Task: estimate the MS-PBEl result for La3Zn2Sn2 [Immm, no. 71] (remark: doubtful: it includes the strain energy of another functional's geometry).
Answer: formation enthalpy -0.68 eV atom⁻¹

Task: estimate the vdW-DF-cx result for MgHf2B6 [P6/mmm].
Answer: density of states within about 0.2 eV of the Fermi energy 0.162 states/eV per atom

Task: estimate the MACE-MPA-0 (machine-learned potential) result for UPt4B [P6/mmm, no. 191] (remark: without LO-TO splitting).
Answer: maximum zone-center phonon frequency (no LO-TO splitting) 568 cm-1

Task: estimate the DFT (PBEsol) result for Ba4AgAuO6 [Cmcm, no. 63] (at 10 GPa).
Answer: average electron effective mass 0.87 m_0